DFT results

formula	symmetry	case	functional	binding energy (BE) of one additional O atom [eV]	ΔV on adding one O atom [Å³]	M_tot(host cell + one O atom) − M_tot(host cell) [Bohr magnetons]
Zr5N6	C2/m	interstitial O atom	DFT-r2SCAN	1.17	13.0	0.00
Lu2ZrO5	Cmcm	interstitial O	DFT-r2SCAN	-0.07	1.0	0.00
ScNi3As2	C2/m	interstitial O	DFT (LDA)	1.89	8.3	0.00
SrGd2O4	Pnma	interstitial O	DFT-r2SCAN	-0.41	12.0	0.00